MoRuZn in I4mm
functional: r²SCAN
reflectance (450 nm): 58 %
reflectance (550 nm): 52 %
reflectance (633 nm): 54 %
reflectance (650 nm): 55 %

Sr3Au4 in Immm
functional: r²SCAN
reflectance (450 nm): 49 %
reflectance (550 nm): 43 %
reflectance (633 nm): 44 %
reflectance (650 nm): 45 %

La2IrSn8 in P4/mmm
functional: r²SCAN
reflectance (450 nm): 63 %
reflectance (550 nm): 65 %
reflectance (633 nm): 65 %
reflectance (650 nm): 67 %

Mg3Rh4Bi in R-3m
functional: r²SCAN
reflectance (450 nm): 53 %
reflectance (550 nm): 56 %
reflectance (633 nm): 54 %
reflectance (650 nm): 55 %

Ag2Au5Al in Pbam
functional: r²SCAN
reflectance (450 nm): 60 %
reflectance (550 nm): 72 %
reflectance (633 nm): 77 %
reflectance (650 nm): 78 %

PdAu15 in P-6m2
functional: r²SCAN
reflectance (450 nm): 51 %
reflectance (550 nm): 55 %
reflectance (633 nm): 69 %
reflectance (650 nm): 73 %

Rh2PtB2 in Cc
functional: r²SCAN
reflectance (450 nm): 42 %
reflectance (550 nm): 42 %
reflectance (633 nm): 49 %
reflectance (650 nm): 51 %

Y2PdIn in P4/mmm
functional: r²SCAN
reflectance (450 nm): 36 %
reflectance (550 nm): 43 %
reflectance (633 nm): 45 %
reflectance (650 nm): 46 %

ZrNiSiP in P4/nmm
functional: r²SCAN
reflectance (450 nm): 47 %
reflectance (550 nm): 46 %
reflectance (633 nm): 53 %
reflectance (650 nm): 54 %

Cu7ZnSi2 in I4/mmm
functional: r²SCAN
reflectance (450 nm): 52 %
reflectance (550 nm): 81 %
reflectance (633 nm): 85 %
reflectance (650 nm): 85 %

MgPtGa6 in C2/m
functional: r²SCAN
reflectance (450 nm): 71 %
reflectance (550 nm): 70 %
reflectance (633 nm): 70 %
reflectance (650 nm): 70 %

Ti4RuS8 in C2/m
functional: r²SCAN
reflectance (450 nm): 37 %
reflectance (550 nm): 39 %
reflectance (633 nm): 34 %
reflectance (650 nm): 34 %

Ca2NiGe2 in C2/m
functional: r²SCAN
reflectance (450 nm): 43 %
reflectance (550 nm): 48 %
reflectance (633 nm): 45 %
reflectance (650 nm): 45 %

Y2ScPd5Al2 in P4/mbm
functional: r²SCAN
reflectance (450 nm): 31 %
reflectance (550 nm): 48 %
reflectance (633 nm): 57 %
reflectance (650 nm): 59 %

Sc8CSe4S3 in R-3m
functional: r²SCAN
reflectance (450 nm): 24 %
reflectance (550 nm): 23 %
reflectance (633 nm): 38 %
reflectance (650 nm): 41 %

Ba2Zn3Al in Fmmm
functional: r²SCAN
reflectance (450 nm): 39 %
reflectance (550 nm): 60 %
reflectance (633 nm): 64 %
reflectance (650 nm): 65 %

Sr2Ni4ZnAs3 in P-4m2
functional: r²SCAN
reflectance (450 nm): 37 %
reflectance (550 nm): 49 %
reflectance (633 nm): 60 %
reflectance (650 nm): 60 %

AuZn15 in P-6m2
functional: r²SCAN
reflectance (450 nm): 82 %
reflectance (550 nm): 77 %
reflectance (633 nm): 76 %
reflectance (650 nm): 75 %

V4MoFe in P4/mmm
functional: r²SCAN
reflectance (450 nm): 56 %
reflectance (550 nm): 60 %
reflectance (633 nm): 61 %
reflectance (650 nm): 61 %

Mg2PdBi2 in Ibam
functional: r²SCAN
reflectance (450 nm): 46 %
reflectance (550 nm): 30 %
reflectance (633 nm): 43 %
reflectance (650 nm): 49 %

Sr3Pt8Sn in R3m
functional: r²SCAN
reflectance (450 nm): 54 %
reflectance (550 nm): 57 %
reflectance (633 nm): 55 %
reflectance (650 nm): 54 %

NbMo14Cr in P4/mmm
functional: r²SCAN
reflectance (450 nm): 58 %
reflectance (550 nm): 61 %
reflectance (633 nm): 62 %
reflectance (650 nm): 62 %

Ta4W3 in I4/mmm
functional: r²SCAN
reflectance (450 nm): 50 %
reflectance (550 nm): 53 %
reflectance (633 nm): 55 %
reflectance (650 nm): 55 %

SrAu5Sn2 in Immm
functional: r²SCAN
reflectance (450 nm): 55 %
reflectance (550 nm): 65 %
reflectance (633 nm): 64 %
reflectance (650 nm): 64 %